DFT results

| Compound | Case | Theory | Remark | Net Ir growth per cycle (100 °C) [atoms/nm²] | Net Ir growth per cycle (200 °C) [atoms/nm²] |
|---|---|---|---|---|---|
| thermal ALD of Ir on Ir(111) from Ir(EtCp)(cod), then O2, then CH3OH | doses: 10 Pa for 2 s then 100 Pa for 10 s then 100 Pa for 10 s, with 5 s purges, cod: 1,5-cyclooctadiene | a mean-field microkinetic model on optB88-vdW//rev-vdW-DF2 (worse than guessing on published processes) | this model missed its lab check; the model has no sink for the precursor's carbon, so any that stays limits growth; no growth of Ir, with solid C favoured; that may be false, as this functional puts deposition too far uphill; not yet steady | 0.00 | 0.00 |